Computed values

compound & system & functional & mean bond length of F [Å] \\
\hline
tetragonal (P42/nmc) ZrO2 with N on 3.12% of the anion sites and F on 3.12% of the anion sites & stress-free, Zr32O60N2F2 cell & r2SCAN+rVV10 & 2.213 \\